bare NiSi(010), in the setting Pnma, whose b is the shortest axis, Br atom (bonded to Si of the surface) of reacted TiBr4 (split into Br3Ti (on Ni and Si) and Br (on Si)), coverage 0.89 per nm²
functional: RPBE ΔSCF on r2SCAN+rVV10 geometries
remark: its lab check passed, but had no case like this; the thin slab distorts; the surface is metastable, as it has a lower form; other products may be lower
core-level Br 3d5/2 binding energy (from the Fermi level, calibrated to one measured line): 68.89 eV

amorphous HfO2 with 6.7 OH per nm², Br atom (bonded to Hf of the surface; accepting an H bond from O) of reacted SiBr4 (split into Br3Si (on O) and Br (on Hf)), coverage 0.84 per nm²
functional: PBEsol ΔSCF on r2SCAN+rVV10 geometries
remark: its lab check passed, but had no case like this; one small patch, and a learned potential made the glass; other products may be lower
core-level Br 3d5/2 binding energy (from the vacuum level of the adsorbate-free surface, calibrated to one measured line): 72.82 eV

a-SiO2 (4.1 OH/nm²), Br atom (in a molecule with no bond to the surface; bonded to Ti; one of 4 alike) of intact adsorbed TiBr4, surface coverage 0.69 nm⁻²
functional: HSE06 ΔSCF on r2SCAN+rVV10 geometries
remark: its lab check passed, but had no case like this; one small patch, and a learned potential made the glass; the surface is metastable, as it has a lower form
core-level Br 3d5/2 binding energy (from the vacuum level of the adsorbate-free surface, calibrated to one measured line): 75.33 eV

pristine TiN(100), Br atom (bonded to Si, and to Ti of the surface; one of 4 alike) of intact adsorbed SiBr4, surface coverage 0.86 nm⁻²
functional: PBEsol ΔSCF on r2SCAN+rVV10 geometries
remark: its lab check passed, but had no case like this; partly dissociated, with a bond stretched by over 18%; at best metastable, as a reacted form is lower
core-level Br 3d5/2 binding energy (from the Fermi level, calibrated to one measured line): 68.72 eV

hydroxylated monoclinic ZrO2(-111), with 4.5 bridging OH per nm², Br atom (bonded to Hf; one of 2 alike) of intact adsorbed HfBr4, coverage 0.75 per nm²
functional: HSE06 ΔSCF on r2SCAN+rVV10 geometries
remark: its lab check passed, but had no case like this; a bond of the surface opens
core-level Br 3d5/2 binding energy (from the vacuum level of the adsorbate-free surface, calibrated to one measured line): 73.18 eV

adsorbate-free CoSi2(111) cut to expose an intact Si-Co-Si sandwich layer, Br atom (in Br3Ti; bonded to Ti, and to Si of the surface; one of 2 alike) of reacted TiBr4 (split into Br3Ti (on Co and Si) and Br (on Co and Si)), surface coverage 0.91 nm⁻²
functional: PBEsol ΔSCF on r2SCAN+rVV10 geometries
remark: its lab check passed, but had no case like this; other products may be lower
core-level Br 3d5/2 binding energy (from the Fermi level, calibrated to one measured line): 68.88 eV

SiO2 on Si(001), added Br atom (bonded to 1 Si at 2.22 Å; 0.8 Å into the amorphous SiO2 from the interface) at a Si dangling bond (backed by three Si, a model of the Pb1 centre) with added Br (charge 0; at the interface) in a stack
functional: HSE06 ΔSCF
remark: atoms' shifts narrowly missed their lab check; one small model of the interface
core-level Br 3d5/2 binding energy (from the valence band maximum of Si, calibrated to one measured line): 68.58 eV

Co(0001) (clean surface), Br atom (in BrSi; bonded to Si) of reacted SiBr4 (split into BrSi (on Co) and 3 × Br (on Co)), surface coverage 1.19 nm⁻²
functional: PBEsol ΔSCF on r2SCAN+rVV10 geometries
remark: its lab check passed, but had no case like this; other products may be lower
core-level Br 3d5/2 binding energy (from the Fermi level, calibrated to one measured line): 69.36 eV

Cu(111) (clean surface), Br atom (in BrGa; bonded to Ga) of reacted GaBr3 (split into BrGa (on Cu) and 2 × Br (on Cu)), surface coverage 1.14 nm⁻²
functional: r2SCAN ΔSCF on r2SCAN+rVV10 geometries
remark: its lab check passed, but had no case like this; other products may be lower; a charge-transfer final state, so the main line may lie higher
core-level Br 3d5/2 binding energy (from the Fermi level, calibrated to one measured line): 68.88 eV

amorphous Si3N4 surface with F and NH densities of 4.3 and 4.3 nm⁻², respectively, Br atom (no bond to the surface; accepting 2 H bonds from N) of reacted HBr (split into Br (with no bond to the surface) and H (on N)), surface coverage 0.86 nm⁻²
functional: HSE06 ΔSCF on r2SCAN+rVV10 geometries
remark: its lab check passed, but had no case like this; one small patch, and a learned potential made the glass; the surface is metastable, as it has a lower form; other products may be lower
core-level Br 3d5/2 binding energy (from the vacuum level of the adsorbate-free surface, calibrated to one measured line): 71.94 eV

SiO2 film on Si3N4, added Br atom (bonded to 1 Si at 2.20 Å; 3.1 Å into the amorphous Si3N4 from the interface) at a Si dangling bond (backed by three N) with added Br (charge 0; 2.6 Å into the amorphous Si3N4 from the interface) in a stack
functional: PBEsol ΔSCF on HSE06 geometries
remark: atoms' shifts narrowly missed their lab check; one small model of the interface
core-level Br 3d5/2 binding energy (from the valence band maximum of amorphous Si3N4, calibrated to one measured line): 69.10 eV